Calculations on MgHgCd2Te4 (R3m, no. 160) (keeping the MgHgZn2Te4 lattice) with r²SCAN yield a directionally averaged hole effective mass (harmonic mean) of 0.213 m_e. With BLYP, we obtain for Mn3CuAl4 (Pmmm, no. 47) a DOS within ~0.2 eV of EF of 0.823 states/eV per atom, a spin polarisation of the electronic states near the Fermi level of -48.10 % and a largest atomic spin magnetic moment of 1.854 μ_B.